Simulation summary

Sn2 cluster on Pt(111), lowest-energy structure found, unreacted with the surface; r2SCAN+rVV10 (remark: this method missed its lab check; the program warned about an electronic state); binding energy per atom against isolated adatoms (positive if bound): -0.11 eV; energy to detach one atom as an isolated adatom: -0.23 eV; binding energy per atom against free atoms (positive if bound): 5.33 eV
wurtzite AlN [P63mc], Ca on Al's site next to a vacancy of N, charge -1, spin 1/2, about C1 symmetry, nucleus: N with 4 Al at 1.87 to 1.93 Å, 4.84 Å from the atom with the most spin; PBEsol on HSE06 geometries; isotropic ¹⁴N hyperfine coupling a: 18.0 MHz; axial ¹⁴N hyperfine coupling b (A∥ = a + 2b): 1.54 MHz; quadrupole coupling eQVzz/h of ¹⁴N: 0.20 MHz; net spin on the atom (in its Voronoi cell): 0.040 electrons
glassy Hf2Si2O5N2, reaction Si-O + HBr → Si-Br + H-O of one molecule with one Si-O bond, at one 1.6 Å bond picked for a low transition state and for a low product, with the attacked Si bonded to 3 O and 1 N, and the leaving O to 1 Si and 1 Hf at an angle of 137° to the bond; PBE0-D3(BJ) on r2SCAN+rVV10 geometries (remark: barely checked against measurements; a learned potential made the glass; probably about 0.2 eV too low, to judge by coupled cluster on molecules; the search is unsure in glasses with a metal; the highest of 2 saddles; the attacked bond doesn't fully break); transition-state energy (relative to the free gas and the empty glass): 0.72 eV
N2O adsorbed on Ru(0001) precovered with 2.9 CH2CHCH2 per nm², 1.02 nm² cell; optB88-vdW//rev-vdW-DF2 (remark: the same calculation in rev-vdW-DF2 missed its lab check on clean surfaces); adsorption energy (negative if bound): -1.52 eV